Computed values

Within r2SCAN+U, Bi2MnScO6 in C2/c is found to have a valence-band separation Ev1 − Ev2 within the VBM spin channel of 0.01 eV.
Ag5(BF4)2F4 in P-1 was studied in r2SCAN, where its valence-band separation Ev1 − Ev2 within the VBM spin channel equals 0.03 eV.
Within r2SCAN, MgPu2O8 in C2/m is found to have a valence-band separation Ev1 − Ev2 within the VBM spin channel of 0.00 eV.
Pu(BH4)3 in Fm-3c was studied in r2SCAN, where its valence-band separation Ev1 − Ev2 within the VBM spin channel equals 0.01 eV.
Within r2SCAN, Y2ScCrS6 in P21/c is found to have a valence-band separation Ev1 − Ev2 within the VBM spin channel of 0.11 eV.
Within r2SCAN+rVV10, Mn2SCl2 in P-3m1 is found to have a valence-band separation Ev1 − Ev2 within the VBM spin channel of 0.00 eV.
Within r2SCAN, Sr2MnS3 in Pnma is found to have a valence-band separation Ev1 − Ev2 within the VBM spin channel of 0.00 eV.
Gd2MgCrO6 in P-1 was studied in r2SCAN+U, where its valence-band separation Ev1 − Ev2 within the VBM spin channel equals 0.03 eV.